Crystal & Space group & Case & Functional & Result \\
\hline
B27 SiTi & - & under uniaxial strain of -0.8% in the [010] direction & PET-OMat-S (machine-learned potential) & strain energy 0.596 meV/atom; uniaxial tensile stress (negative in compression) -1.537 GPa \\
InGa3Al2Sb6 & Cm & -2.4% uniaxial strain along [010] & DFT-PBEsol & strain energy 4.273 meV/atom; uniaxial tensile stress (negative in compression) -1.904 GPa \\
ordered Mg$_{0.5}$Zn$_{0.5}$O & P3m1 & under uniaxial strain of -0.8% in the [0001] direction & MACE-MPA-0 (machine-learned potential) & strain energy 0.287 meV/atom; uniaxial tensile stress (negative in compression) -0.923 GPa \\
ordered Ta$_{0.75}$Nb$_{0.25}$S$_{2}$ & Pmm2 & +1% equibiaxial strain in (010) & PBE+D3(BJ) & strain energy 2.575 meV/atom; average in-plane normal stress (+ tensile, − compressive) 2.504 GPa \\
TiCoNiSi6 & P3m1 & +1.5% shear strain between [0001] and [11-20] & PET-OMat-S (machine-learned potential) & strain energy 0.850 meV/atom; tangential stress 1.289 GPa \\
BiSbSeTe$_{2}$ & Cm & +3% equibiaxial strain in (001) & r2SCAN+D3(BJ) & strain energy 8.605 meV/atom; average in-plane normal stress (+ tensile, − compressive) 1.362 GPa \\
alpha-PbO & P4/nmm & +2.25% biaxial strain in the (001) plane & rev-vdW-DF2 & strain energy 6.182 meV/atom; average in-plane normal stress (+ tensile, − compressive) 2.143 GPa \\
Fe$_{4}$MnNi$_{3}$Pd$_{2}$ & P4mm & under uniaxial strain of +2.25% in the [100] direction & PET-OMat-S (machine-learned potential) & strain energy 3.677 meV/atom; uniaxial tensile stress (negative in compression) 3.333 GPa \\